compound	system	functional	remark	result
amorphous Al₂O₃ layer between (110)-oriented molybdenum electrodes with an additional 6.2 oxygen atoms per square nanometre	Mo atom (bonded to 1 Si at 2.50 Å and 12 Mo at 2.68 to 3.14 Å; bonded to the added Si; 2.3 Å into the electrode from the electrode's outer plane) at Si on Mo's site (0.3 Å into the electrode from the electrode's outer plane) in a stack	LAK ΔSCF on r2SCAN geometries	atoms' shifts narrowly missed their lab check; one small model of the interface; the stack has a lower, rebuilt form	ΔBE (Mo 3d, same atom, with defect minus without) -0.17 eV
amorphous SiO₂ film on a monolayer of MoS₂	Mo atom (bonded to 5 S at 2.36 to 2.37 Å; 2.4 Å from the defect's centre; 2.9 Å into the monolayer MoS2 from the other interface) at an S vacancy (charge +1; spin moment 1 μB; 1.5 Å into the monolayer MoS2 from the interface) in a stack	HSE06 ΔSCF on HSE06+D3(BJ) geometries	atoms' shifts narrowly missed their lab check; one small model of the interface; the mean of any spin-split line; includes a wider rearrangement of the stack; atoms move off their sites; includes a move of the unpaired electrons, which photoemission may not show	ΔBE (Mo 3d, same atom, with defect minus without) 0.34 eV
2H-tungsten disulfide	molybdenum-hydrogen pair (Mo_{W}–Hᵢ), 2H polytype, at the measured lattice, charge +1, atom: Mo with 6 S at 2.40 Å, part of the defect	r2SCAN ΔSCF	such values missed their lab check, which had only other elements	Mo 3d core-level binding energy shift relative to substitutional Mo on the W site in charge state 0 0.43 eV; initial-state contribution to the Mo 3d core-level shift relative to substitutional Mo on the W site in charge state 0 0.43 eV; final-state screening term in ΔEB(Mo 3d) relative to Mo_W(q = 0) 0.00 eV